Simulation summary

CsTlCu2Br3Cl in P1, +1.2% (001) biaxial strain / DFT (r2SCAN) / lowest zone-center optical phonon frequency (negative if imaginary) 19.70 cm-1 / ε∞ (isotropic average) 3.386 / polarization-averaged long-wavelength refractive index 1.840
InAl3Sb4 in Pmm2, +0.8% uniaxial strain along [100] / DFT (r2SCAN) / lowest zone-center optical phonon frequency (negative if imaginary) 49.05 cm-1 / ε∞ (isotropic average) 11.15 / polarization-averaged long-wavelength refractive index 3.339
CO (carbon monoxide) in P213 / vdW-DF-C09 / lowest zone-center optical phonon frequency (negative if imaginary) 47.25 cm-1
ZrMoS4 in Pmmn, uniaxially strained by +3.6% along [100] / GFN1-xTB (tight binding) (remark: doubtful: it relaxed to a cell whose proportions differ from the given one's by over 8%) / lowest zone-center optical phonon frequency (negative if imaginary) 24.34 cm-1